We ran r²SCAN on r²SCAN+rVV10 geometries on intact adsorbed MeSO3H on silanol-terminated SiO2 (α-cristobalite, (101) face) with 4.9 single ≡Si–OH sites per nm² (areal coverage of 0.61 per square nanometer) and found that its shift of the vacuum level by the adsorbate (relative to the adsorbate-free surface) is 0.43 eV.